Simulation summary

Calculations on the (100) surface plane of LaZn3Si (space group I4mm) (thickness t = 4.2 Å) with r²SCAN yield a work function φ of 3.63 eV. Calculations on the (100) surface plane of LaNiSiN (space group P4/nmm) (thickness t = 7.6 Å) with r2SCAN+rVV10 yield a work function φ of 2.96 eV. Calculations on the (110) surface plane of Ta5Pd (space group P4/mmm) (thickness t = 9.3 Å) with LDA yield a work function φ of 4.43 eV. With BLYP, we obtain for the (001) surface of MoSi2 (space group Pnma) (12.5 Å film) a work function φ of 3.44 eV. In the lab, MoSi2 (I4/mmm) shows a work function of 4.73 eV. Calculations on the (0001) surface of Au3In3Sb (space group R-3) (11.2 Å film) with GGA-PBEsol yield a work function φ of 4.28 eV. With vdW-DF-cx, we obtain for the (001) surface plane of ScTiSi (space group P4/nmm) (thickness t = 14.3 Å) a work function φ of 2.64 eV. Calculations on the (010) surface of BaRh2Si2 (space group P21/c) (13.3 Å film) with r²SCAN yield a work function φ of 3.42 eV. Calculations on the (100) surface plane of WMo3C4 (space group Pmn21) (thickness t = 4.3 Å) with r²SCAN yield a work function φ of 4.31 eV.